{"compound": "Sc2WBiO8", "space_group": "Cmmm", "system": "S substituting for O (next to 2 Sc and 1 W), 1 in 16", "method": "mBEEF", "density of states within about 0.4 eV of the Fermi level [states/eV per atom]": 0.236}